Calculated properties

[rev-vdW-DF2] amorphous SiO2 with 4.1 OH per nm², band of the twist of SiH2 bonded to two O (mixed with the symmetric Si-O stretch of O bonded to two Si; motion of the slab's own bonds; one mode per cell) at the reacting site after the step O-H* + O-SiH3* → (O)2SiH2* + H2 (earlier: SiH3(NiPr2) binds at O-H and loses NiPr2 as HNiPr2), 1.5 nm² cell (remark: not checked against measurements; one small patch, and a learned potential made the glass; the product may have lower forms; less sure, as it couples to atoms that were held): infrared intensity (per cell, field normal to the surface) = 0.1 km/mol
[r2SCAN+rVV10] co-substituted Mg_Al–O_N pair at the 180° (101̄0) DW in wurtzite-phase AlN, zigzag inversion domain boundary IDB*, charge state 0, defect at fractional coordinates (0.333, 0.667, 0) and (0.333, 0.667, -0.5) of the non-polar parent cell, one defect per 93 Å² of wall: shortest bond of O (in its preferred domain) = 1.90 Å, Bader charge of O (in its preferred domain) = -1.79 e
[LAK on r2SCAN geometries] reduced-density amorphous InGaZnO₄ (ρ = 5.53 g cm⁻³), O atom (bonded to 2 In, 1 Ga and 1 Zn; 3.48 Å from the defect) at an O vacancy holding one H (charge +1; as H on metal; the missing O was bonded to 3 In and 1 Ga; nearest metals Ga at 1.9 Å, In at 2.3 Å, In at 2.4 Å, In at 2.5 Å and In at 3.0 Å) (remark: such values missed their lab check; a learned potential made the glass): quadrupole coupling C_Q of ¹⁷O = 2.45 MHz
[r2SCAN with semicore states] amorphous In-Ga-O with In:Ga = 3:1, O atom (bonded to 4 In at 2.09 to 2.31 Å) (the higher in coupling of 2 such), pristine structure from quench run 1 (remark: such values missed their lab check; a learned potential made the glass; the sign means little, as η is near 1): quadrupole coupling C_Q of ¹⁷O = 2.22 MHz
[HSE06-D3(BJ)//r2SCAN+rVV10] five-coordinate site of α-AlF₃(011̄2), ligand transfer F* + GeCl4 → Cl* + GeFCl3, which hands Cl to a top Al atom (originally bonded to 5 F), surface unit cell of 1.92 nm² (remark: r2SCAN+rVV10 missed its lab check on barriers; a lower path may exist; the ligand ends on another atom): overall barrier (largest rise from any state to a later one, desorption included) = 1.09 eV
[transition-state theory on HSE06-D3(BJ)//r2SCAN+rVV10] amorphous Si3N4 with 4.3 NH2 and 4.3 NH per nm², reaction N-H* + AlEt3 → N-AlEt2* + C2H6 (AlEt3 = triethylaluminium), 1.16 nm² cell, gas at 10 Pa (remark: r2SCAN+rVV10 missed its lab check on sticking probabilities; its edge-sharing tetrahedra may be unusually reactive; one patch of a glass that a learned potential made; the slab has a lower form): log10 of the net rate per site in s⁻¹, ignoring competing reactions (150 °C) = 1.0, log10 of the net rate per site in s⁻¹, ignoring competing reactions (250 °C) = 3.1, log10 of the net rate per site in s⁻¹, ignoring competing reactions (350 °C) = 3.9, log10 of the net rate per site in s⁻¹, ignoring competing reactions (450 °C) = 3.2
[r2SCAN+rVV10] amorphous HfO₂ with 6.7 OH per 100 Å² of surface, reaction O-[C4H12NSi]* + Hf(MeCp)2Me(OMe) → O-Hf(MeCp)2(OMe)* + [C4H12NSi]Me (Hf(MeCp)2Me(OMe) = methoxo(methyl)bis(methylcyclopentadienyl)hafnium) at a full inhibitor layer of bis(dimethylamino)dimethylsilane (bound by SiMe2(NMe2)2 + H* → SiC4H12N* + C2H7N; 1.7 per nm²), less one molecule per cell,, 1.19 nm² surface unit cell (remark: an unconfirmed saddle; one patch of a glass that a learned potential made; other bonds change too): Bader charge of the reacting O atom at the transition state = -1.55 e, Bader charge of the reacting Si atom at the transition state = 2.96 e, Bader charge of the reacting Hf atom at the transition state = 2.35 e, Bader charge of the reacting C atom at the transition state = -0.52 e
[PBEsol ΔSCF on r2SCAN+rVV10 geometries] p(2×1)-O/Mo(110) (0.5 ML, threefold hollow), N atom (bonded to 2 C and Zr, and to 2 Mo of the surface) of intact adsorbed Zr(NMe2)4, θ = 0.89 nm⁻² (remark: not checked against measurements; partly dissociated, with a bond stretched by over 18%): core-level N 1s binding-energy shift (relative to N bonded to 2 C and Zr in gaseous Zr(NMe2)4, after adding the adsorbate-free surface's work function) = 0.80 eV
[DD-r2SCAN] baddeleyite (zirconium oxide), Ag_Zr defect, ground-state configuration in each charge state (remark: not checked against measurements): relaxation volume (charge -1, Fermi level at the valence band top) = 1.8 Å³, relaxation volume (charge -1, Fermi level at the conduction band bottom) = 1.5 Å³, slope of the formation energy with tensile biaxial strain in the (001) plane (charge -1, Fermi level at the valence band top) = -130 meV/%, slope of the formation energy with tensile strain under uniaxial stress along [100] (charge -1, Fermi level at the valence band top) = -11 meV/%
[r2SCAN+rVV10] bare β-Ga2O3(010), ligand transfer O* + COCl2 → O-COCl* + Cl*, which hands Cl to a top Ga atom (originally bonded to 3 O), 1.37 nm² cell (remark: the surface is metastable, as it has a lower form): Cl-Ga distance at the transition state (a bond that the reaction forms) = 2.47 Å, C-O distance at the transition state (a bond that the reaction forms) = 2.02 Å, C-Cl distance at the transition state (a bond that the reaction breaks) = 1.85 Å, lower bound on the transition state's imaginary frequency = 196 cm-1
[DLPNO-CCSD(T)/CBS//B3LYP-D4 plus ωB97M-V/SMD solvation] aqueous cleavage of the Si-Si bond of Si(OH)3-SiH2CH3 (a cluster model of carbon-doped silicon) by OH⁻, explicit solvation by 3 further H2O, 1 mol dm⁻³ etchant, by an associative mechanism (remark: this method missed its lab check; B3LYP-D4 and ωB97M-V disagree, so the saddle may be misplaced): Gibbs energy barrier at 25 °C (largest rise from the reactants or any minimum reached first) = 53.3 kJ/mol, log10 of the Eyring rate per bond in s⁻¹ (25 °C, 1 mol/L of etchant) = 3.5
[r2SCAN+rVV10] amorphous phase of AlN, reaction Al-N + H2 → Al-H + H-N of one molecule with one Al-N bond, at one 1.9 Å bond picked as typical, with the attacked Al bonded to 4 N, and the leaving N to 4 Al at angles of 112°, 116° and 121° to the bond, in the product (remark: a learned potential made the glass; other bonds change too; the attacked bond doesn't fully break): distance from the attacked Al to the leaving N = 2.05 Å, distance from the attacked Al to the molecule's attacking H = 1.78 Å, distance from the molecule's attacking H to the transferred H = 3.29 Å, distance from the leaving N to the transferred H = 1.03 Å